Simulation summary

PBEsol+U+V predicts that murdochite (PbCu$_{6}$O$_{8}$) (element: Cu) has an average linear-response Hubbard U of 9.68 eV, a mean linear-response V (metal–ligand) of 1.13 eV and a fraction of d character at the top of the valence band in PBEsol+U+V of 14 %.